Computed values

r2SCAN predicts that a Ga atom (with a share of the trapped electrons; neighbours O at 1.81, 1.83 and 1.96 Å; nearest metal Ga at 2.60 Å; 1.56 Å from the defect) at an O vacancy (charge 0; the missing O was bonded to 2 Ga and 1 Zn; nearest metals Ga at 1.6 Å, Ga at 1.6 Å, Zn at 2.0 Å, Zn at 3.8 Å and In at 3.8 Å) in InGaZnO4 with an amorphous structure (remark: a learned potential made the glass) has a gain ΔNs in sphere-integrated s-state occupation, referenced to the same atom in the defect-free system of 0.06.